Simulation summary

We ran r2SCAN+U on barium strontium manganese oxide (BaSr2MnO5) (I4/mcm, No. 140) and found that its energy above the hull (EAH) is 75 meV atom⁻¹ and its mass per unit volume is 5.36 g/cm3. When V(PO4)F (P-1) is calculated with r2SCAN+U, the average Bader charge of V is 2.37 e, the average Bader charge of P is 3.90 e, the average Bader charge of O is -1.40 e and the average Bader charge of F is -0.68 e. When Sn2ICl3 (C2/m, No. 12) is calculated with r2SCAN+rVV10, the centroid of the occupied Cl 3p PDOS (E_VBM = 0) is -2.63 eV. We ran r2SCAN+rVV10 on C24H30B2N2O2 (P-1, No. 2) and found that its valence-band hole effective mass at an angle of 5° to c is 9.8 m0 and its m_h at 13° to [100] is 48 m0. We ran r2SCAN on TaPd5Ag2 (I4/mmm) (remark: metallic, and in good metals electrons carry most of the heat) and found that its K/G is 2.79, its longitudinal wave velocity is 4.46 km/s, its sound velocity v_T (shear mode) is 2.19 km/s, its average sound velocity is 2.46 km/s, its Debye temp. is 293 K and its κ_ph,min is 0.79 W/(m·K). When silver zinc aluminum sulfide (Ag2ZnAlS4) (I-4, No. 82) is calculated with r2SCAN, the lightness in the CIE L*a*b* color space is 39, the a* is 1, the CIELAB b* is -9 and the colour coordinate C* (CIELAB) is 9. When BaRhSbO6 (P312) is calculated with r2SCAN, the bulk elastic modulus is 94 GPa. When intermetallic MnCo2Ga4 (P4/mmm, No. 123) is calculated with r2SCAN, the cell volume per atom is 14 A^3/atom.